| formula | symmetry | case | functional | remark | γ_surf [J/m2] | lab value |
|---|---|---|---|---|---|---|
| Sn2SSe | R-3m | (11-20) surface, 8.3 Å film | optB88-vdW | doubtful: it includes the strain energy of another functional's geometry | 0.36 | - |
| In4O3Te3 | Cm | (010) surface, 8.3 Å film | PBEsol | - | 0.35 | - |
| dhcp Au | - | (0001) surface plane, slab thickness = 16.8 Å | EAM (force field) | - | 0.78 | Au (Fm-3m): mean surface energy = 1.41 J/m² (near melting point) |
| TaVO5 | P2_1/m | (010) surface plane, slab thickness = 5.6 Å | r²SCAN | - | 0.62 | - |
| cubic SnTe | - | (001) surface plane, slab thickness = 9.4 Å | LDA | doubtful: it includes the strain energy of another functional's geometry | 0.34 | - |
| ZrTiN | Cmmm | (010) surface plane, slab thickness = 15.4 Å | PBE | - | 2.42 | - |
| bcc In | - | (001) surface plane, slab thickness = 9.3 Å | PBE | doubtful: it includes the strain energy of another functional's geometry | 0.39 | In (I4/mmm): mean surface energy = 0.63 J/m² (generally measured just below melting point) |
| Lu | P63/mmc | (0001) surface, 10.9 Å film | PBE | - | 1.15 | - |
| Ga3AsSb2 | Imm2 | (010) surface plane, slab thickness = 12.9 Å | LDA | doubtful: it includes the strain energy of another functional's geometry | 0.65 | - |
| HgZnTe2 | R3m | (11-20) surface, 8.9 Å film | PET-OMat-S+D3(BJ) (machine-learned potential) | - | 0.31 | - |
| Ca2SnGe | Amm2 | (010) surface, 7.0 Å film | PET-OMAD-S (machine-learned potential) | - | 0.83 | - |
| TiPdSi2 | P21/m | (010) surface, 5.3 Å film | WC | - | 1.65 | - |
| Au3CuSn4 | C2/m | (100) surface plane, slab thickness = 16.1 Å | revPBE+D3(BJ) | doubtful: it includes the strain energy of another functional's geometry | 1.50 | - |
| Bh CoPt | P-6m2 | (11-20) surface plane, slab thickness = 6.7 Å | PBEsol | - | 2.48 | - |
| SnPbGe2 | Pmn2_1 | (100) surface plane, slab thickness = 6.6 Å | SevenNet-l3i5 (machine-learned potential) | - | 0.38 | - |
| VTaNbC3 | Imm2 | (010) surface, 8.7 Å film | LDA | doubtful: it includes the strain energy of another functional's geometry | 1.86 | - |
| tetragonal BaO2 | I4/mmm | (001) surface, 6.8 Å film | PBEsol | - | 0.29 | - |
| corundum-type In2S3 | - | (10-11) surface plane, slab thickness = 8.2 Å | PW91 | doubtful: it includes the strain energy of another functional's geometry | 0.06 | - |
| Pt2Al3 | P-3m1 | (10-10) surface plane, slab thickness = 3.6 Å | PET-MAD-S 1.6 (machine-learned potential) | - | 2.06 | - |
| Sr2ZrTiO6 | I4/m | (100) surface plane, slab thickness = 11.2 Å | MACE-MPA-0 (machine-learned potential) | - | 0.90 | - |
| Fe | Fm-3m | (111) surface plane, slab thickness = 5.9 Å | PBEsol | doubtful | 3.05 | Fe (phase not stated): mean surface energy = 2.1 J/m² (generally measured just below melting point) |
| rocksalt NbC | - | (001) surface plane, slab thickness = 11.1 Å | optB88-vdW | doubtful: it includes the strain energy of another functional's geometry | 1.73 | NbC (Fm-3m): mean surface energy = 2.35 J/m² |
| ZrTiSi4 | F222 | (110) surface, 6.4 Å film | r²SCAN | doubtful: it includes the strain energy of another functional's geometry | 2.05 | - |
| CsCl-type MgRh | Pm-3m | (110) surface, 6.5 Å film | MACE-MPA-0 (machine-learned potential) | - | 1.48 | - |
| L12 Fe3Pd | - | (111) surface plane, slab thickness = 4.3 Å | EAM (force field) | - | 1.44 | - |
| ThSb | Fm-3m | (001) surface, 9.4 Å film | r2SCAN+rVV10 | - | 0.83 | - |
| BaSnS2 | P2_1/c | (010) surface plane, slab thickness = 18.7 Å | PBE | - | 0.19 | - |
| MgSiO3 | C2/m | (100) surface, 20.8 Å film | rigid-ion Morse (force field) | - | 1.23 | - |
| PtNiGeSi | P2_1/m | (010) surface plane, slab thickness = 7.1 Å | SevenNet-l3i5 (machine-learned potential) | - | 1.23 | - |
| ZrGa2-type TiAl2 | - | (010) surface plane, slab thickness = 6.0 Å | PBEsol | - | 1.75 | - |
| zircon-type LuPO4 | I4_1/amd | (110) surface plane, slab thickness = 4.8 Å | PBE+D3 | doubtful: it includes the strain energy of another functional's geometry | 1.23 | - |
| L12 TiPt3 | Pm-3m | (111) surface, 11.3 Å film | PBE | doubtful: it includes the strain energy of another functional's geometry | 1.62 | - |